DFT results

Compound	Space group	Method	Result
LiPd3O4	Pmmm	DFT (r2SCAN)	ρ 6.95 g/cm^3; decomposition energy ΔEd (compound minus competing phases) 28 meV atom⁻¹; atomisation energy per atom 4.07 eV atom⁻¹; density of states at the Fermi level 0.24 per eV per atom
Cr₈Mn	I4/mmm, No. 139	DFT-PBEsol	ρ 7.82 g/cm^3; decomposition energy ΔEd (compound minus competing phases) 14 meV atom⁻¹; density of states at the Fermi level 0.55 per eV per atom
BaYCuTe3	Cmcm	r2SCAN+rVV10	ρ 6.03 g/cm^3; decomposition energy ΔEd (compound minus competing phases) -35 meV atom⁻¹; atomisation energy per atom 4.52 eV atom⁻¹
Li₄Ga₇Nb₅O₁₀	P-6m2, No. 187	DFT (r2SCAN)	ρ 6.07 g/cm^3; decomposition energy ΔEd (compound minus competing phases) 46 meV atom⁻¹; atomisation energy per atom 5.22 eV atom⁻¹; density of states at the Fermi level 0.12 per eV per atom